PBEsol gives Ti2SiC (P63/mmc) a cell volume per atom of 12.6 Å³ per atom.